Calculated properties

1. silicon, complex formed by a H interstitial and Zn on a lattice site, Cs geometry, charge q = -1: PBEsol at r2SCAN's lattice d(H–Si) at the defect (64-atom host supercell, 1 k-point) 1.565 angstrom
2. hafnium silicate in I4₁/amd, complex formed by a H interstitial and an O-site vacancy, C1-symmetric defect with net charge -3: PBEsol at r2SCAN's lattice H–Si bond length at the defect 1.769 angstrom